We ran DFT (PBEsol) on diffusion of the S_{P}-Vac_{P} complex in zinc-blende GaP (path: the lowest for long-range travel, charge -2) (remark: a rival form or path lies close; not checked against measurements) and found that its lowest principal value of the elastic dipole difference, saddle point minus orientation-averaged ground state (positive = expansive) is -18.6 eV, its intermediate principal value of the saddle-point elastic dipole tensor relative to the orientation-averaged ground state (positive = expansive) is 7.5 eV and its largest principal value of the saddle-point elastic dipole tensor relative to the orientationally averaged ground-state dipole tensor (positive for lattice expansion) is 9.4 eV.
When diffusion of the Re_{Au}-Vac_{Au} complex in cubic Au (Fm-3m, cubic) (path: the lowest for long-range travel) is calculated with RPBE (remark: the same calculation in PBEsol missed its lab check), the lowest principal value of the elastic dipole difference, saddle point minus orientation-averaged ground state (positive = expansive) is 1.7 eV, the intermediate principal value of the saddle-point elastic dipole tensor relative to the orientation-averaged ground state (positive = expansive) is 2.9 eV and the largest principal value of the saddle-point elastic dipole tensor relative to the orientationally averaged ground-state dipole tensor (positive for lattice expansion) is 8.5 eV.